Computed values

r²SCAN predicts that KBaMgGaS4 in I-4 has a mass density of 3.23 g/cm3 and an E_coh of 3.98 eV atom⁻¹.
r2SCAN+rVV10 predicts that Mg4Ag3AuSb4 in #120 has a mass density of 6.93 g/cm3, an energy relative to competing phases of 36 meV atom⁻¹ and an E_coh of 2.93 eV atom⁻¹.